| Formula | System | Functional | Remark | Result |
|---|---|---|---|---|
| amorphous BeO–GaAs interface | - | dielectric-dependent PBE0 | a learned potential made the glass; this method failed its lab check | calculated E<sub>g</sub> of the dielectric 8.335 eV |
| GaPSb (Sb fraction 0.5625)/InP heterostructure on InP(001) | - | HSE06 + SOC | - | conduction-band offset (InP minus GaP<sub>0.4375</sub>Sb<sub>0.5625</sub>) -0.390 eV; valence-band offset (GaP<sub>0.4375</sub>Sb<sub>0.5625</sub> minus InP) 0.773 eV; calculated bandgap of GaP<sub>0.4375</sub>Sb<sub>0.5625</sub> 1.002 eV; calculated bandgap of InP 1.384 eV |
| YAu/α-Ga<sub>2</sub>O<sub>3</sub>(0001) contact | - | DFT (r2SCAN) | - | interfacial energy σ -5.37 J m-2 |
| amorphous Al<sub>0.9</sub>Sm<sub>0.1</sub>O<sub>1.5</sub>–GaN interface | - | r²SCAN with hybrid band edges | a learned potential made the glass; 4f levels left out | valence-band offset (GaN minus Al<sub>0.9</sub>Sm<sub>0.1</sub>O<sub>1.5</sub>) 1.466 eV |
| monolayer WS2 on Cd(10-10) | - | r²SCAN+rVV10 | - | shift of the vacuum level caused by the 2D overlayer 0.203 eV |
| Zn in place of Ga at the interface of Au(001) on GaAs(001) | 1.56×10¹⁴ per cm² | DFT (r2SCAN) | an idealized interface; this method failed its lab check on Si and Ge | electron barrier height 0.65 eV; p-type Schottky barrier height 0.31 eV |
| Cu<sub>3</sub>Au(111) on top of calcite-type CaCO<sub>3</sub>(10−14) | - | r²SCAN+rVV10 | this method failed a lab check: a work of adhesion's change between two substrates | interfacial work of separation 0.57 J m-2; work of adhesion (lesser of the work of separation and twice the metal surface energy) 0.57 J m-2; wetting angle θ 130 ° |
| InBi/GaN(0001) contact | - | r²SCAN with HSE06 band edges | this method failed its lab check | E<sub>c</sub> − E<sub>F</sub> at the interface 0.76 eV; E<sub>F</sub> − E<sub>v</sub> at the interface 2.40 eV |
| R-3m Ti5Al2C3(0001) on P42/nmc ZrO2(001) | - | r²SCAN+rVV10 | - | d<sub>min</sub> (film–substrate) 2.07 Å; dipole-induced potential shift at the interface 1.03 eV |
| amorphous La0.6Hf0.4O1.7 on 4H-SiC | - | r²SCAN with hybrid band edges | a learned potential made the glass; this method failed a lab check: barrier for electrons | conduction-band offset (La<sub>0.6</sub>Hf<sub>0.4</sub>O<sub>1.7</sub> minus 4H-SiC) 0.46 eV |
| Y<sub>5</sub>Ge<sub>3</sub>(10-10) contact on c-BN(110) | - | r²SCAN+rVV10 with HSE06 band edges | this method failed a lab check: a barrier's change between two metals on one substrate | E<sub>c</sub> − E<sub>F</sub> at the interface 2.19 eV; E<sub>F</sub> − E<sub>v</sub> at the interface 3.61 eV |
| largely disordered Tl<sub>3</sub>W on amorphous HfSiO<sub>4</sub>, with 2 interfacial O atoms per nm² | - | DFT (r2SCAN) | a learned potential made the glass; this method failed its lab check | effective metal work function 4.356 eV |
| P42/mnm TaO2(110) on P21/c Pb2O3(10-2) | - | r²SCAN+rVV10 | this method failed a lab check: work of separation | interfacial work of separation 1.89 J m-2 |
| Pm-3m SrHg(110) on Pm-3m Ca3PN(110) | - | r²SCAN+rVV10 | this method failed a lab check: work of separation | interfacial work of separation 0.91 J m-2 |
| Fd-3m TiW(111) [bcc (111)] on R-3m GaGeTe(0001) | - | r²SCAN+rVV10 | this method failed a lab check: work of separation | interfacial work of separation 1.78 J m-2 |
| I41/amd Sn(101) on Pm-3m PdCu3(110) | - | r²SCAN+rVV10 | - | interfacial work of separation 2.66 J m-2; d<sub>min</sub> (film–substrate) 2.59 Å; contact potential difference (CPD) 0.04 eV |